Sc2Ta2GaAs (space group F222), (110) surface, 4.5 Å film
functional: DFT (PBE)
density of states N(E) averaged over approximately E_F ± 0.2 eV: 0.877 states/eV per atom

pyrite-type As2Ni, (001)-oriented surface, 11.6 Å film
functional: r2SCAN meta-GGA
density of states N(E) averaged over approximately E_F ± 0.2 eV: 0.211 states/eV per atom

IrMn3 (space group P6_3/mmc), (0001)-oriented surface, 6.1 Å film
functional: r2SCAN meta-GGA
remark: doubtful
density of states N(E) averaged over approximately E_F ± 0.2 eV: 1.659 states/eV per atom

ordered Pt2Ge0.5Si0.5 (space group C2/m), (100)-oriented surface, 10.0 Å film
functional: DFT (PBE)
density of states N(E) averaged over approximately E_F ± 0.2 eV: 0.287 states/eV per atom

CoSiTi (space group Pnma), (010)-oriented surface, 7.3 Å film
functional: DFT (PBE)
density of states N(E) averaged over approximately E_F ± 0.2 eV: 0.942 states/eV per atom

As2CaPd2 (space group I4/mmm)
functional: DFT-LDA
density of states N(E) averaged over approximately E_F ± 0.2 eV: 0.362 states/eV per atom

AgAl (space group P-6m2)
functional: WC
density of states N(E) averaged over approximately E_F ± 0.2 eV: 0.240 states/eV per atom
Fermi velocity averaged over the Fermi surface: 9.946 10⁵ m/s

Cu3Ni2 (space group Immm), (001)-oriented surface, 18.6 Å film
functional: revPBE
remark: doubtful
density of states N(E) averaged over approximately E_F ± 0.2 eV: 0.826 states/eV per atom